[LAK + Landauer transport] two MnP-type PtSi(010) electrodes joined by 7.5 Cl atoms per nm², listed in order from bottom to top, close-packed rows aligned in plane (remark: the same calculation in r2SCAN missed its lab check on sharp joins of pure metals; an idealized interface; a lower structure may exist): area-specific resistance = 12.5 fΩ m², average electron reflection coefficient = 84.2 %, Landauer conductance divided by cross-sectional area = 0.06725 ×10¹⁵ S/m²